Calculated properties

| Formula | System | Functional | Remark | Result |
|---|---|---|---|---|
| gaseous methanol (MeOH) | C atom (bonded to 3 H and O), single molecule in vacuum | CCSD(T) with a fixed core hole on r²SCAN+rVV10 geometries | - | C 1s binding energy shift relative to C bonded to 4 H in gas-phase CH4 1.63 eV |
| H_O (one H on an O site) in amorphous In-Hf-Zn oxide with In:Hf:Zn = 3:1:2 | averaged over sites | r2SCAN | a learned potential made the glass; not checked against measurements | lowest E_b, metal-bound H → OH, single hop, charge +1 1.33 eV; min. hopping barrier (single hop), H moving among metals, charge state +1 1.17 eV |